Q: What does HSE06 give for a Ga dangling bond (backed by two As and one O) with added H near the interface of Al2O3 on cation-terminated In0.5Ga0.5As(001) (interface 1 (cation-terminated upper (001) face of In0.5Ga0.5As under Al2O3), 0.4 Å into In0.5Ga0.5As) (remark: one site in one model; a lower structure may be missing; not checked against measurements)?
A: The binding energy (positive if bound) relative to interstitial H 7.3 Å into the In0.5Ga0.5As (Fermi level at the VBM of In0.5Ga0.5As) is 0.61 eV, the binding energy (positive if bound) relative to interstitial H 7.3 Å into the In0.5Ga0.5As (Fermi level at mid-gap of In0.5Ga0.5As) is 1.13 eV and the binding energy (positive if bound) relative to interstitial H 7.3 Å into the In0.5Ga0.5As (Fermi level at the CBM of In0.5Ga0.5As) is 1.65 eV.